r2SCAN+rVV10 gives CuZn₂GaTe₄ (I-42m) a net spin moment of 0.00 Bohr magnetons per atom.
Ziman's formula (on r2SCAN's electron-phonon coupling, with PBEsol's spin-orbit correction) predicts that Hf₃AsN (Cmcm) has a temperature coefficient of the phonon-limited resistivity at 300 K (r2SCAN, with any spin-orbit correction) of 0.384 % per K.
r2SCAN gives Nb₈GaC₄ (C2/m) a ρ_calc of 7.72 g cm⁻³, an energy relative to competing phases of 82 meV/atom, a cohesive energy per atom of 7.05 eV per atom and a total density of states (TDOS) at EF of 0.50 per eV per atom.
an independent-particle absorption spectrum (r2SCAN, shifted to HSE06's gap) predicts that cadmium germanium phosphide chalcopyrite has a calculated absorption onset offset E_onset − Eg of 0.21 eV.